Simulation summary

According to rev-vdW-DF2, the reaction of adsorbed BF with adsorbed H to form adsorbed HF and adsorbed B on rhodium (100) (remark: this method missed its lab check) has an activation barrier from the separately adsorbed reactants of 2.00 eV.
According to RPBE//rev-vdW-DF2, the reaction Ru(CH2CHCHCH2)(PhEt)* + O* → Ru(PhEt)* + CH2CHCHCH2O* on Ru(10-15) precovered with 5.9 O per nm² (1.69 nm² cell, PhEt: ethylbenzene) (remark: the layer rearranges into a higher form than its reference, and a lower one may exist; the search may have missed a lower arrangement of the layer; only an estimate, as no saddle converged) has an activation barrier from the separately adsorbed reactants of 0.40 eV.
At the r2SCAN+rVV10//rev-vdW-DF2 level, the reaction Ni(EtCp)2* + H* → Ni(EtCp)* + EtCpH* on Al-terminated Ni2Al3(10-11) (EtCpH: 1-ethylcyclopentadiene) (remark: the same calculation in rev-vdW-DF2 missed its lab check; the path may rise further; only an estimate, as no saddle converged) shows an activation barrier from the separately adsorbed reactants of 1.11 eV.
At the RPBE//rev-vdW-DF2 level, the reaction cyclo[C(CH2CH)CHCHCHCH]* + O* → cyclo[C(CH2C)CHCHCHCH]* + OH* on Ir(100) (remark: a lower minimum lies just before the saddle) shows an activation barrier from the separately adsorbed reactants of 0.55 eV.
At the RPBE//rev-vdW-DF2 level, the reaction Zr(CH3)2* + H* → Zr(CH3)* + CH4* on Si-terminated ZrSi2(021) (axes c < a < b) (remark: the saddle is only one stage's, and another may be higher; DFT didn't follow the whole path) shows an activation barrier from the separately adsorbed reactants of 0.97 eV.
According to rev-vdW-DF2, the reaction Mo(CH2CHCH2)Cp(CO)2* + H* → MoCp(CO)2* + CH3CHCH2* on Mo(111) (remark: this method missed its lab check; the saddle is only one stage's, and another may be higher; the barrier may be far too high, as the path may not begin at the reactant's lowest pose; DFT didn't follow the whole path) has an activation barrier from the separately adsorbed reactants of 1.30 eV.
According to r2SCAN+rVV10//rev-vdW-DF2, the reaction AlH(CH₃)₂Cl(a) + Cu(a) → AlH(CH₃)Cl(a) + Cu(CH₃)(a) on Al/Cu-terminated (101) θ-CuAl₂ (remark: the same calculation in rev-vdW-DF2 missed its lab check; a bond is so stretched that an adsorbate may be little more than its pieces; the saddle is only one stage's, and another may be higher; the barrier may be far too high, as the path may not begin at the reactant's lowest pose; DFT didn't follow the whole path) has an activation barrier from the separately adsorbed reactants of 1.12 eV.
At the optB88-vdW//rev-vdW-DF2 level, MoI₄_ads + Si_ads → MoI₃_ads + SiI_ads on the tetragonal MoSi₂(110) surface terminated by both Mo and Si (remark: the same calculation in rev-vdW-DF2 missed its lab check) shows an activation barrier from the separately adsorbed reactants of 1.17 eV.
According to rev-vdW-DF2, the reaction Al(CH3)* + H* → Al* + CH4* on Al-terminated D023-ZrAl3(110) (remark: this method missed its lab check) has an activation barrier from the separately adsorbed reactants of 1.88 eV.
At the r2SCAN+rVV10//rev-vdW-DF2 level, SiH₄* + F* → SiH₃* + HF* at the Si-terminated (110) facet of Mo₃Si with 17.7 F per nm² already preadsorbed (1.35 nm² surface supercell) (remark: the same calculation in rev-vdW-DF2 missed its lab check on clean surfaces' barriers; the surface itself rearranges; it may split as it lands; the layer rearranges into a higher form than its reference, and a lower one may exist; only an estimate, as no saddle converged) shows an activation barrier from the separately adsorbed reactants of 2.70 eV.
According to rev-vdW-DF2, the reaction Nb(CH₃)₃Cl₂* + Si* → Nb(CH₃)₃Cl* + SiCl* on Si-terminated NbSi₂(10-12) precovered with 13.7 Si per nm² (1.53 nm² surface supercell) (remark: this method missed its lab check on clean surfaces' barriers; an adsorbed state may be short-lived; a ligand has nearly left the adsorbed molecule; the surface itself rearranges; the layer has a lower arrangement that the search missed) has an activation barrier from the separately adsorbed reactants of 0.79 eV.
At the RPBE//rev-vdW-DF2 level, the reaction HfCpCl3* + SiI3* → HfCpCl2* + SiClI3* on Si-terminated HfSi(210) (axes b < c < a) (remark: an adsorbate has partly split; the barrier may be too low, as DFT didn't follow the whole path) shows an activation barrier from the separately adsorbed reactants of 1.40 eV.